Computed values

Nd3FeO6 (Cmc21) by r2SCAN+U fit to orders, Monte Carlo -> Curie temperature by the fit to orders 12 K
CoMnO3 (R-3), transition: Curie by r2SCAN+U fit to orders, Monte Carlo -> Curie temperature by the fit to orders 214 K [lab value: Curie temperature = 391 K]
triiron tetraoxide (Fe3O4) (Imma), transition: Curie by r2SCAN+U fit to orders, Monte Carlo -> Curie temperature by the fit to orders 681 K [lab value: Fe3O4 (spinel, Fd-3m): Curie temperature = 847 K]
vanadium ferrite (Fe2VO4) (Imma), transition: Curie by r2SCAN+U+rVV10 fit to orders, Monte Carlo -> Curie temperature by the fit to orders 384 K [lab value: Fe2VO4 (spinel, Fd-3m): Curie temperature = 440 K]
Tl3Fe2Cl9 (P63mc), transition: Curie by r2SCAN+U+rVV10 fit to orders, Monte Carlo -> Curie temperature by the fit to orders 108 K
AgInCr4Se8 (F-43m) by r2SCAN fit to orders, Monte Carlo -> Curie temperature by the fit to orders 191 K [lab value: Ag0.5In0.5Cr2Se4 (alloy): Curie temperature = 50 K]
Cr2VWO8 (Imm2) by r2SCAN+U fit to orders, Monte Carlo -> Curie temperature by the fit to orders 133 K
MnF2 (P-31m), transition: Curie by r2SCAN+U fit to orders, Monte Carlo -> Curie temperature by the fit to orders 65 K
Mn3F8 (P21/c), transition: Curie by r2SCAN+U+rVV10 fit to orders, Monte Carlo -> Curie temperature by the fit to orders 58 K
LiAlVO3 (C2), transition: Curie by r2SCAN fit to orders, Monte Carlo -> Curie temperature by the fit to orders 486 K
Sr2MnUO6 (R-3) by r2SCAN+U fit to orders, Monte Carlo -> Curie temperature by the fit to orders 35 K
CoMnPdF6 (P312), transition: Curie by r2SCAN+U fit to orders, Monte Carlo -> Curie temperature by the fit to orders 213 K
lithium pentaferrite (LiFe5O8) (F-43m), transition: Curie by r2SCAN+U fit to orders, Monte Carlo -> Curie temperature by the fit to orders 372 K [lab value: LiFe5O8 (P4332): Curie temperature = 645 °C]
Mn2VF6 (P-31m), transition: Curie by r2SCAN fit to orders, Monte Carlo -> Curie temperature by the fit to orders 48 K
Fe3VO6 (R3), transition: Curie by r2SCAN+U fit to orders, Monte Carlo -> Curie temperature by the fit to orders 618 K
KCo2F6 (F-43m), transition: Curie by r2SCAN+U fit to orders, Monte Carlo -> Curie temperature by the fit to orders 304 K